Simulation summary

1. InGaZnO<sub>4</sub> (amorphous, low density, 5.53 g/cm³), Zn atom (bonded to 5 O; 2.86 Å from the defect) at interstitial H (charge +1; as a hydroxyl; nearest metals Ga at 2.4 Å, Ga at 2.6 Å, Zn at 2.6 Å, Zn at 2.9 Å and Ga at 3.0 Å): HSE06 on r²SCAN geometries (remark: such values missed their lab check; a learned potential made the glass) C_Q (e²qQ/h) of ⁶⁷Zn -10.8 MHz